Computed values

* HfRu2FeC in P4/mmm: r2SCAN meta-GGA (remark: doubtful: a missing or small moment may come from starting with too little spin, or none) DOS near EF (about ±0.4 eV) 0.427 states/eV per atom
* AuAl in P-6m2, In substituting for Al, 8.33% In: HSE06 hybrid DFT DOS near EF (about ±0.4 eV) 0.225 states/eV per atom
* ordered NbNiGe0.5Si0.5 in P4mm: r2SCAN meta-GGA DOS near EF (about ±0.4 eV) 0.678 states/eV per atom
* WTl2Cl4Br2 in C2/m, neutral bromine vacancy, cell size N_atoms = 36: r2SCAN meta-GGA DOS near EF (about ±0.4 eV) 0.827 states/eV per atom